DFT results

Q: What does rev-vdW-DF2 give for the band of the Mo-N stretch of N bonded to Mo and three Ti (mixed with the symmetric Ti-N stretch of N bonded to Mo and three Ti; one mode per cell) at the reacting site after the step N-H* + MoO2Cl2 → N-MoO2Cl* + HCl on TiN(111), with a full layer of NH in the places of the next N (0.9 nm² cell) (remark: such values missed their lab check in r2SCAN+rVV10; an idealized termination; the product may have lower forms)?
A: The ν̃_harm is 785 cm^-1.

Q: What does DD-PBE0 on HSE06 geometries give for B on N's site next to Mg on B's site in h-BN in P63/mmc (at the measured lattice, charge +2, spin 1/2, about Cs symmetry, nucleus: Mg with 3 N at 2.15 to 2.18 Å and 1 B at 2.28 Å, part of the defect, 2.28 Å from the atom with the most spin) (remark: the isotropic part lacks core polarization)?
A: The isotropic hyperfine constant a(²⁵Mg) is -24.7 MHz and the axial component b of the ²⁵Mg hyperfine tensor (A$_∥$ = A$_{iso}$ + 2b) is -0.57 MHz.